formula & symmetry & method & result \\
\hline
AcBrCN₂ & P2₁/m & r2SCAN shifted to the HSE06 gap & refractive index nb at 589 nm 1.94; refractive index at 589 nm for light polarized nearly perpendicular to the ab plane 1.97; principal refractive index at 589 nm (9° from a) 2.38 \\
C9H14Cl2OTi & P21 & r2SCAN+rVV10 shifted to the HSE06 gap & refractive index along the c axis at 589 nm 1.78; refractive index nb at 589 nm 1.82; refractive index at 589 nm normal to the bc plane 1.82 \\
C₈H₁₈N₂S & P-1 & r2SCAN+rVV10 shifted to the HSE06 gap & principal refractive index at 589 nm (30° from a) 1.58; refractive index (589 nm, 39° from c) 1.63; n (λ = 589 nm, E at 40° to b) 1.88 \\
F₁₂K₂SrV₃ & C2/m & r2SCAN+U shifted to the HSE06 gap & refractive index (589 nm, 49° from c) 0.96; refractive index nb at 589 nm 1.29; principal refractive index at 589 nm (10° from a) 1.49 \\
B₂NaO₆Ta & R-3 & r2SCAN shifted to the HSE06 gap & refractive index at 589 nm (E ⊥ c) 1.87; refractive index along the c axis at 589 nm 1.75 \\
C₁₅H₈OCl₄ & P1 & r2SCAN+rVV10 shifted to the HSE06 gap & principal refractive index at 589 nm (13° from a) 1.68; n (λ = 589 nm, E at 42° to b) 2.00; refractive index (589 nm, 33° from c) 2.49 \\
Cu₂HgO₄ & I4₁/a & r2SCAN shifted to the HSE06 gap & refractive index at 589 nm (E ⊥ c) 3.08; refractive index along the c axis at 589 nm 3.97 \\
AmI2·2H2O & C2/c & r2SCAN shifted to the HSE06 gap & refractive index along c* at a wavelength of 589 nm 1.93; refractive index nb at 589 nm 2.05; na(589 nm) 2.10 \\
O₆TeTl₆ & R-3 & r2SCAN shifted to the HSE06 gap & refractive index at 589 nm (E ⊥ c) 2.87; refractive index along the c axis at 589 nm 2.79 \\
PuS₆Sc₂Tl₃ & C2/m & r2SCAN shifted to the HSE06 gap & refractive index (589 nm, 29° from c) 2.90; n (λ = 589 nm, E at 33° to b) 2.93; principal refractive index at 589 nm (56° from a) 2.95 \\
Hf₁₅O₃₁Sr & P1 & r2SCAN shifted to the HSE06 gap & n (λ = 589 nm, E at 37° to b) 2.05; refractive index (589 nm, 48° from c) 2.09; refractive index (589 nm, 42° from c) 2.10 \\
Cs2Ni2PaS4 & C2/m & r2SCAN shifted to the HSE06 gap & RI (λ = 589 nm, close to the ac-plane normal) 2.74; refractive index (589 nm, 8° from c) 2.61; refractive index at 589 nm normal to the bc plane 3.41 \\